Calculated properties

PET-MAD (a learned potential) run on Rh Σ5(210) GB with S and F interstitials at sites 1 and 2, respectively finished: segregation energy normalised per defect = -1.82 eV, boundary energy γ = -2.24 J/m2, excess volume per unit area = 1.64 angstrom
PET-MAD (a learned potential) run on Σ5(310) GB in Cu with interstitial S at site 1 finished: segregation energy normalised per defect = -0.522 eV, excess volume per unit area = 0.872 angstrom
PET-OMATPES (a learned potential) run on Σ5(310) grain boundary in Co, second form, with B in hole 1 and B in hole 2 finished: segregation energy normalised per defect = -2.01 eV, boundary energy γ = -1.53 J/m2, excess volume per unit area = 0.443 angstrom
PET-MAD (a learned potential) run on Mo Σ3(112) with substitutional S at one expanded and one compressed GB site in a cell of 2 times the boundary area finished: segregation energy normalised per defect = -1.22 eV, boundary energy γ = -1.01 J/m2, excess volume per unit area = 1.12 angstrom
PET-MAD (a learned potential) run on a (20-23) grain boundary in Ru with its roomy atom taken out and its tight atom taken out finished: segregation energy normalised per defect = -2.02 eV, boundary energy γ = 1.79 J/m2, excess volume per unit area = 0.280 angstrom
PET-MAD (a learned potential) run on a Σ17(223) grain boundary in Cu with Si in hole 1 and Si in hole 2 and H for its roomy atom finished: segregation energy normalised per defect = 0.164 eV, boundary energy γ = 1.01 J/m2, excess volume per unit area = 1.23 angstrom
PET-MAD (a learned potential) run on S-doped Σ7(0001) Ru twist boundary (interstitial position 1) finished: segregation energy normalised per defect = 0.0966 eV, boundary energy γ = 1.13 J/m2, excess volume per unit area = 0.348 angstrom
DFT-r2SCAN run on a Σ5(210) grain boundary in Cu with C in hole 2 and S for its roomy atom finished: segregation energy normalised per defect = -0.38 eV, boundary energy γ = 0.156 J/m2, excess volume per unit area = 2.06 angstrom, grain boundary specific resistivity = 0.8646 fΩ m²
PET-MAD (a learned potential) run on Mo Σ3(112) grain boundary with a vacancy at the loose site (3-fold supercell) finished: segregation energy normalised per defect = -0.289 eV, excess volume per unit area = 0.330 angstrom
PET-MAD (a learned potential) run on Σ3 twist (110) grain boundary in Mo with O in hole 2 and its tight atom taken out, in a 3-fold cell finished: segregation energy normalised per defect = -1.41 eV, boundary energy γ = 0.644 J/m2, excess volume per unit area = 0.257 angstrom
PET-MAD (a learned potential) run on Σ3 twist (110) grain boundary in Cu, second form, with its roomy atom taken out and its tight atom taken out, in a 3-fold cell finished: segregation energy normalised per defect = -0.35 eV, boundary energy γ = 1.11 J/m2, excess volume per unit area = 0.343 angstrom
PET-MAD (a learned potential) run on Σ27(115) grain boundary in Cu with O in hole 1 and O in hole 2 and O in hole 3 finished: segregation energy normalised per defect = -0.883 eV, boundary energy γ = -1.78 J/m2, excess volume per unit area = 1.50 angstrom
PET-MAD (a learned potential) run on a Σ19(116) grain boundary in Cu with C in hole 1 and O in hole 3 and C for its roomy atom finished: segregation energy normalised per defect = -1.03 eV, boundary energy γ = -0.476 J/m2, excess volume per unit area = 0.755 angstrom
PET-MAD (a learned potential) run on Ru(10-11) GB with C_i at site 1 and C_i at site 2 finished: segregation energy normalised per defect = -0.213 eV, boundary energy γ = -0.118 J/m2, excess volume per unit area = 0.978 angstrom
r2SCAN (relaxing) run on Cu Σ3(111) grain boundary with B substituted at the loose site finished: segregation energy normalised per defect = -0.48 eV, boundary energy γ = -1.37 J/m2, excess volume per unit area = 1.04 angstrom, grain boundary specific resistivity = 0.5112 fΩ m²
DFT-r2SCAN run on Σ = 5 (210) coincidence-site-lattice boundary in Cu with Si occupying interstitial void 1 in a 2-fold cell finished: segregation energy normalised per defect = -0.444 eV, boundary energy γ = 0.759 J/m2, excess volume per unit area = 0.741 angstrom, grain boundary specific resistivity = 0.3496 fΩ m²